DFT results

Calculations on Cu<sub>2</sub>AgPt (space group Pmm2) with GGA-PBEsol yield a density of states within about 0.2 eV of the Fermi energy of 0.360 states/eV per atom.
Calculations on Ag<sub>2</sub>Sc<sub>3</sub> (space group I4/mmm) with PET-OMat-S (machine-learned potential) yield a modulus of rigidity (Hill average) of 30.68 GPa, an E<sub>Hill</sub> of 79.82 GPa, an elastic stiffness coefficient c<sub>11</sub> of 93.59 GPa, an elastic stiffness coefficient c<sub>12</sub> of 52.58 GPa, an elastic stiffness coefficient c<sub>13</sub> of 57.78 GPa and an elastic stiffness coefficient c<sub>33</sub> of 78.72 GPa.
Calculations on Bi<sub>2</sub>Mg<sub>7</sub> (space group P-31m) (keeping the In<sub>7</sub>Bi<sub>2</sub> lattice) with HSE yield a calculated band-gap energy of 0.00 eV.
Calculations on TiCdCl<sub>6</sub> (space group R-3) with GGA-PBEsol yield a mean atomic volume of 22.9 Å^3/atom.
With HSE, we obtain for ordered Hf<sub>0.25</sub>Zr<sub>0.75</sub>O<sub>2</sub> (space group I-42m) (-0.75% equibiaxial strain in (100)) (remark: doubtful: the differences between the cells may be largely numerical noise or rounding) a strong-absorption onset (α = 10 μm⁻¹) of 5.900 eV and an extinction coefficient k at 193 nm of 0.466.
With PBE0, we obtain for LuCa<sub>2</sub>SbO<sub>6</sub> (space group C2/m) a calculated direct band gap of 6.317 eV and a median optical transition energy of 11.60 eV.
With GGA-PBEsol, we obtain for SnMg<sub>2</sub>Te<sub>3</sub> (space group P-3m1) an elastic stiffness coefficient c<sub>33</sub> of 78.05 GPa, an elastic stiffness coefficient c<sub>44</sub> of 33.68 GPa, a Poisson's ratio (Voigt–Reuss–Hill average) of 0.265, a longitudinal wave velocity of the polycrystalline aggregate of 3.922 km/s, a polycrystalline transverse sound velocity of 2.217 km/s and a Debye characteristic temperature from elastic data of 242.6 K.
With r²SCAN, we obtain for AlPtV (space group P6<sub>3</sub>/mmc) (ferromagnetic) a density of states within about 0.4 eV of the Fermi energy of 0.815 states/eV per atom and a spin polarization near the Fermi level of 53.36 %.
Calculations on Pd<sub>3</sub>Au (space group Cmmm) (at 6 GPa) with EAM (force field) yield a mean atomic volume of 14.8 Å^3/atom.
Calculations on Cs2MnBr4 (space group I4/mmm) with r2SCAN+rVV10 (remark: not the ground state) yield a hole effective mass m<sub>h</sub>* harmonically averaged over directions of 0.522 m_0 and a maximum local spin moment of 4.627 μ_B.
With mBEEF, we obtain for GaScRbF<sub>7</sub> (space group Immm) (remark: doubtful) a hole effective mass m<sub>h</sub>* harmonically averaged over directions of 5.507 m_0.
Calculations on O (space group R-3m) (at 1.5 GPa) with r2SCAN+D3(BJ)+SOC yield a maximum local spin moment of 0.834 μ_B and a magnitude of the largest atomic orbital magnetic moment of 0.000 μ_B.
Calculations on Al<sub>2</sub>MnTa (space group P4/mmm) with HSEsol (remark: doubtful: it relaxed to a cell whose proportions differ from the given one's by over 8%) yield a B<sub>0</sub> of 118 GPa.
With RPA@r2SCAN, we obtain for Ta7Ru (space group I4/mmm) a formation energy of -0.13 eV per atom.
Calculations on Ca<sub>2</sub>SiO<sub>4</sub> (space group P2<sub>1</sub>/m) with HSE yield a density ρ of 3.097 g cm⁻³, an average nearest-neighbour interatomic distance of 1.826 Å, a cell length a of 5.382 Å, a b lattice parameter of 5.635 Å, a unit-cell edge length c of 6.423 Å and a β angle of the conventional unit cell of 108.5 degrees. Experiment gives Ca2SiO4 (β, P21/c) a density of 3.27 g/cm³ (298 K).
Calculations on AlFeMn<sub>7</sub>Ta<sub>3</sub> (space group P3m1) with SevenNet-0 (machine-learned potential) yield a mean atomic volume of 12.9 Å^3/atom.
Calculations on In<sub>7</sub>N<sub>3</sub>Sb<sub>2</sub>As<sub>2</sub> (space group P1) (at 1 GPa) with r²SCAN yield a calculated band-gap energy of 0.00 eV.
Calculations on GeMnSe<sub>4</sub> (space group C2/m) with rVV10 yield a softest optical mode frequency at q = 0 (negative if unstable) of 76.92 cm⁻¹.
With rev-vdW-DF2, we obtain for NbSiSe (space group P4/nmm) (-0.8% equibiaxial strain in (001)) a density of states within about 0.2 eV of the Fermi energy of 0.450 states/eV per atom, an E(ε) − E(0) of 1.951 meV atom⁻¹ and an average in-plane stress (tensile positive) of -2.102 GPa.
Calculations on Al₆RhRuW₄ (space group #164) with PET-OMat-S (machine-learned potential) yield a formation energy of -0.25 eV per atom.
With HSE06+D3, we obtain for ordered Ga<sub>0.75</sub>Al<sub>0.25</sub>Se<sub>0.625</sub>S<sub>0.375</sub> (space group P3m1) (at 3 GPa) a calculated band-gap energy of 1.55 eV.
With r²SCAN, we obtain for CsRbNiF5 (space group Imm2) a maximum local spin moment of 0.820 μ_B.
Calculations on InSc<sub>3</sub>O<sub>6</sub> (space group R3) (keeping the Sc<sub>3</sub>VO<sub>6</sub> lattice) with GGA-PBEsol yield a calculated band-gap energy of 4.28 eV.
Calculations on C<sub>8</sub>H<sub>6</sub>O<sub>4</sub> (space group P-1) (at 4 GPa) with HSE06+D3(BJ) yield a softest optical mode frequency at q = 0 (negative if unstable) of 83.22 cm⁻¹.
With GGA-PBEsol, we obtain for Li4SiGeS6 (space group Cm) (+3% biaxial strain in the (001) plane) a calculated direct band gap of 1.324 eV.
Calculations on PdCaPO<sub>6</sub> (space group P312) (keeping the BaPdPO<sub>6</sub> lattice) with HSE yield a calculated band-gap energy of 0.00 eV.
With r²SCAN, we obtain for VTi<sub>2</sub>HfN<sub>4</sub> (space group Cm) a density of states within about 0.4 eV of the Fermi energy of 0.391 states/eV per atom and a maximum local spin moment of 1.620 μ_B.
Calculations on NaCl-type InSe with HSE yield a calculated band-gap energy of 0.00 eV. In the lab, InSe (phase not stated) shows a band gap of 1.32 eV (0 K).
Calculations on VNiO<sub>4</sub> (space group Imma) (+1.2% equibiaxial strain in (001)) with GGA-PBEsol (remark: doubtful) yield a mean atomic volume of 9.4 Å^3/atom.
With GGA-PBEsol, we obtain for RhMgCa<sub>2</sub>O<sub>6</sub> (space group R-3) (-3.6% equibiaxial strain in (0001)) (remark: not the ground state; doubtful) a mean atomic volume of 10.9 Å^3/atom.
With r²SCAN, we obtain for Fe7Ni2 (space group P-3m1) (+1.2% biaxial strain in the (0001) plane) a calculated band-gap energy of 0.00 eV.
Calculations on C<sub>8</sub>H<sub>20</sub>AsLiO<sub>4</sub> (space group C2/c) (at 3 GPa) with PBEsol+D3(BJ) yield a maximum local spin moment of 0.724 μ_B.